Q: What does ωB97M-V//PBE0-D3(BJ) give for the gas-phase reaction Mo(acac)3 + NH3 → Mo(NH2)(acac)2 + Hacac (acac: acetylacetonato) (remark: not checked against measurements)?
A: The enthalpy change of the reaction at 298 K is 163.1 kJ mol⁻¹, the reaction Gibbs free energy at 298 K and 1 bar is 144 kJ mol⁻¹, the reaction Gibbs free energy at 500 K and 1 bar is 129 kJ mol⁻¹ and the reaction Gibbs free energy at 700 K and 1 bar is 114 kJ mol⁻¹.

Task: estimate the optB88-vdW//rev-vdW-DF2 result for the surface reaction MoHF5* + H* ⟶ MoF5* + H2* on the Mo(110) slab (remark: this method puts whole depositions too far uphill).
Answer: energy change of the surface reaction, each species adsorbed on its own 0.12 eV